orthorhombic Bi2SF4 in No. 36 was studied in DFT-HSE06, where its theoretical smallest direct band-gap energy Eg,dir equals 2.95 eV and its theoretical fundamental gap including spin–orbit effects equals 2.26 eV.
orthorhombic PbBi2Nb2O9 in No. 36 was studied in DFT-HSE06, where its theoretical smallest direct band-gap energy Eg,dir equals 3.86 eV.
orthorhombic SrLu2Se4 in No. 62 was studied in DFT-r2SCAN, where its theoretical smallest direct band-gap energy Eg,dir equals 1.82 eV.
Within DFT-HSE06, orthorhombic Rb2ZnSnO4 in No. 29 is found to have a theoretical smallest direct band-gap energy Eg,dir of 3.70 eV and a theoretical fundamental gap including spin–orbit effects of 3.69 eV.
Within DFT-HSE06, orthorhombic Ba2CaPd3O6 in No. 69 is found to have a theoretical smallest direct band-gap energy Eg,dir of 3.11 eV.
Within r2SCAN+U, SrRuO3(O2) in P-1 is found to have a theoretical smallest direct band-gap energy Eg,dir of 1.09 eV.
Within HSE06+D3, trigonal BaIn2SiS6 in No. 144 is found to have a theoretical smallest direct band-gap energy Eg,dir of 3.35 eV, a theoretical fundamental gap including spin–orbit effects of 3.35 eV, a density ρ of 4.05 g/cm3 and a decomposition energy ΔEd (compound minus competing phases) of 23 meV atom⁻¹.
cubic Ca2C3 in No. 205 was studied in DFT-HSE06, where its theoretical smallest direct band-gap energy Eg,dir equals 2.99 eV.
BaSrCu4O4 in I-4m2 was studied in HSEsol, where its theoretical smallest direct band-gap energy Eg,dir equals 2.86 eV, its theoretical fundamental gap including spin–orbit effects equals 2.80 eV, its density ρ equals 5.95 g/cm3 and its decomposition energy ΔEd (compound minus competing phases) equals 9 meV atom⁻¹.
tetragonal Mg2CdF6 in No. 136 was studied in DFT-HSE06, where its theoretical smallest direct band-gap energy Eg,dir equals 7.32 eV and its theoretical fundamental gap including spin–orbit effects equals 7.01 eV.
triclinic Si4O5(PO4)2 in No. 1 was studied in DFT-HSE06, where its theoretical smallest direct band-gap energy Eg,dir equals 7.33 eV.
Within DFT-HSE06, triclinic As6S5 in No. 1 is found to have a theoretical smallest direct band-gap energy Eg,dir of 2.32 eV.
orthorhombic Cu5In2Al3O10 in No. 63 was studied in DFT-HSE06, where its theoretical smallest direct band-gap energy Eg,dir equals 2.66 eV, its theoretical fundamental gap including spin–orbit effects equals 2.62 eV, its density ρ equals 5.74 g/cm3 and its decomposition energy ΔEd (compound minus competing phases) equals 51 meV atom⁻¹.
Within DFT-HSE06, cubic Ca3Y2Si3O12 in No. 230 is found to have a theoretical smallest direct band-gap energy Eg,dir of 5.67 eV.
Within DFT-r2SCAN, Sc5Sb3O12 in I-43m is found to have a theoretical smallest direct band-gap energy Eg,dir of 2.59 eV.
Rb2HgF4 in Cmce was studied in DFT-HSE06, where its theoretical smallest direct band-gap energy Eg,dir equals 3.73 eV.